Simulation summary

| Formula | Symmetry | Case | Method | E_vac − E_VBM [eV] |
|---|---|---|---|---|
| monoclinic RbBi4Se7 | C2/m | (51-2) surface plane | r2SCAN+rVV10 | 5.0 |